Computed values

r2SCAN+U run on AlCoLa2O6 [R-3], at 300 K finished: heat-carrier mean free path (median) = 4.1 nm, median group velocity vg of the heat carriers = 2.9 km/s, thermal-conductivity-weighted median phonon lifetime = 2.4 ps
r2SCAN + SOC run on CdCu2SiSe4 [Pmn21], valence-band holes (remark: The undoped crystal's own electrons and holes change the coefficient by 10 μV/K or more up to 10¹⁸ per cm³ at 900 K, and the second set's often at heavier doping and lower temperature too. Those values hang on the gap, and on giving electrons and holes the same relaxation time. r2SCAN usually makes a gap too narrow. HSE06 gives these bands a gap of 1.53 eV) finished: (S²σ/τ)_max at T = 300 K subject to abs(S) ≥ 100 μV/K = 6.6 ×10¹⁰ W/(m K² s)
r2SCAN+rVV10 run on GaAuZn2Te4 [I-42m] finished: r.m.s. amplitude of thermal vibration of Te along the c-axis at T = 298 K = 0.112 Å, 298 K rms displacement ⟨u_⊥c²⟩^(1/2) of tellurium atoms = 0.110 Å
DFT (r2SCAN) run on orthorhombic nickel germanide [Pnma] finished: root-mean-square displacement of Ni along one axis at 0 K = 0.041 Å, root-mean-square displacement of Ge along one axis at 0 K = 0.039 Å